Computed values

PBE+U run on In4AuGd (space group No. 63) finished: a-axis lattice constant = 4.493 Å, unit cell dimension b = 17.23 Å, c = 7.749 Å
PBEsol run on BiRbK2Cl6 (space group No. 225) finished: a-axis lattice constant = 11.39 Å, ρ = 2.634 g cm⁻³, mean NN distance = 2.981 Å, shortest Rb nearest-neighbour distance = 3.016 Å, longest Rb bond length in the first coordination shell = 3.016 Å
PBEsol run on Cu2Ag3Cl5 (space group No. 12), under biaxial strain of -3% in the (010) plane finished: a-axis lattice constant = 12.76 Å, unit cell dimension b = 4.193 Å, c = 8.602 Å, ρ = 5.132 g cm⁻³, mean NN distance = 2.387 Å, shortest Cl nearest-neighbour distance = 2.260 Å
PBE run on SnCd3HgPd3 (space group No. 6) finished: a-axis lattice constant = 5.766 Å, unit cell dimension b = 4.495 Å, c = 6.070 Å, ρ = 10.58 g cm⁻³, mean NN distance = 2.794 Å, conventional unit-cell parameter β = 103.3 °